Compound, System, Method, Remark, Smallest-magnitude principal value of the ¹¹⁵In hyperfine tensor [MHz], Principal ¹¹⁵In hyperfine coupling constant of intermediate magnitude [MHz], Principal ¹¹⁵In hyperfine coupling constant of largest magnitude [MHz]
cubic In2O3, "C at the O position (C_O), charge +3, spin 1/2, about C1 symmetry, nucleus: In with 5 O at 2.09 to 2.14 Å, 3.64 Å from the atom with the most spin", hybrid DFT (HSE06), this charge is never the stable one; the isotropic part lacks core polarization, 68.7, 69.0, 71.7